First-principles data

r2SCAN+rVV10 run on a regular Sn-Al bond with added H near the interface of amorphous Al2O3 on SnO(001), 0.7 Å into the SnO from interface 1 (remark: one site in one model; one charge is only metastable; the passivant doesn't stay bonded at the defect; the defect moves or rebonds away from this site; the same calculation in HSE06 missed its lab check) finished: ε(+1/-1) − E_VBM, SnO = 0.34 eV